Calculated properties

Task: estimate the non-spin-polarized r²SCAN+rVV10//rev-vdW-DF2 in VASP result for the reaction CHCHCHC* → CCHCHC* + H* on C54-TiSi2(131) (remark: the same calculation in rev-vdW-DF2 missed its lab check; these minima needn't be the lowest).
Answer: forward barrier from the local minimum just before the transition state 0.545 eV and reverse barrier from the local minimum just after the transition state 0.485 eV